At the LDA level, the BaSr<sub>3</sub>Sb<sub>2</sub>O(100) surface (I4mm, No. 107) (12.4 Å thick) (remark: doubtful: it includes the strain energy of another functional's geometry) shows a surface energy σ of 0.83 J m⁻².

At the GGA-PBEsol level, the YbPb<sub>3</sub>(111) surface (Pm-3m, No. 221) (11.1 Å thick) shows a surface energy σ of 0.54 J m⁻².

According to SevenNet-0 (machine-learned potential), the Ta<sub>6</sub>Nb(10-11) surface (R-3, No. 148) (8.2 Å thick) has a surface energy σ of 2.62 J m⁻².

According to LDA, the Rb<sub>2</sub>PdN<sub>2</sub>O<sub>4</sub>Cl<sub>2</sub>(100) surface (Cmce, No. 64) (7.6 Å thick) (remark: doubtful: it includes the strain energy of another functional's geometry) has a surface energy σ of 0.16 J m⁻².

According to PET-OMAD-S (machine-learned potential), the VTi<sub>3</sub>C<sub>3</sub>N(11-20) surface (R3m, No. 160) (7.5 Å thick) has a surface energy σ of 3.57 J m⁻².

At the PET-MAD-S 1.6 (machine-learned potential) level, the Ca<sub>3</sub>Pt<sub>2</sub>Au(100) surface (Cmmm, No. 65) (7.4 Å thick) shows a surface energy σ of 0.77 J m⁻².

At the r²SCAN level, the Nb<sub>5</sub>Au(100) surface (Cmmm, No. 65) (6.9 Å thick) shows a surface energy σ of 2.26 J m⁻².

At the HSE12s level, the (001) surface of SrMg4Ag2 (P42/mnm) (9.1 Å film) (remark: doubtful: it includes the strain energy of another functional's geometry) shows a surface energy σ of 0.75 J m⁻².

According to r²SCAN, the VWMo<sub>2</sub>Si<sub>8</sub>(010) surface (Cmm2, No. 35) (3.9 Å thick) has a surface energy σ of 2.44 J m⁻².

According to MACE-MPA-0 (machine-learned potential), the Mg<sub>8</sub>AuAl<sub>2</sub>(001) surface (Immm, No. 71) (21.4 Å thick) has a surface energy σ of 0.67 J m⁻².

According to GGA-PBEsol, the InHBr(001) surface (C2/m, No. 12) (13.4 Å thick) has a surface energy σ of 0.10 J m⁻².

At the r2SCAN+D3(BJ) level, the (11-20) surface of Zr4InC2S (P-6m2) (8.4 Å film) shows a surface energy σ of 2.50 J m⁻².

At the rMS-RPBEl level, the AuInSn<sub>2</sub>(11-20) surface (R3m, No. 160) (4.3 Å thick) (remark: doubtful: it includes the strain energy of another functional's geometry) shows a surface energy σ of 0.50 J m⁻².

At the GGA-PBEsol level, the (110) surface of Ti4CoPd (P4/mmm) (8.5 Å film) shows a surface energy σ of 2.16 J m⁻².

According to WC, the Tl<sub>2</sub>CrF<sub>6</sub>(11-20) surface (P-3m1, No. 164) (8.7 Å thick) (remark: doubtful: it includes the strain energy of another functional's geometry) has a surface energy σ of 0.27 J m⁻².

At the PET-OMat-S (machine-learned potential) level, the YCoSi(100) surface (P4/nmm, No. 129) (3.9 Å thick) shows a surface energy σ of 1.51 J m⁻².